Calculated properties

ordered Ta0.75Nb0.25S2 (space group P-3m1, No. 164) by rVV10 -> V/N 20.0 Å3/atom
CaS (space group R-3m), neutral Ca interstitial, under +1.2% of biaxial strain in the (111) plane, 32-atom cell, Ca-rich by PET-OMat-S+D3(BJ) (machine-learned potential) -> defect formation energy 3.82 eV